First-principles data

crystal	case	functional	refractive index at 480 nm (for photon energies below the direct gap)	double refraction at 480 nm (if that is longer than the direct-gap wavelength)
spinel cadmium indium sulfide	gap: G0W0, wavelength: 480, thickness: 500	r2SCAN+rVV10 with independent particles and G0W0's gap, at 480 nm	2.70	0.000